Calculated properties

Calculations on a silver dopant on a zinc site (Ag_Zn) (next to 4 S) in Zn₂SSe (No. 115) (1 of 16 replaced) with PBEsol yield a calculated largest energy gap near the Fermi level of 1.408 eV and a calculated energy gap between occupied and unoccupied states of 0.000 eV.
With PBEsol, we obtain for Zr substituting for Hf in HfMoFe2Sb2 (R3m) (1 in 4) a calculated largest energy gap near the Fermi level of 0.374 eV and a calculated energy gap between occupied and unoccupied states of 0.374 eV.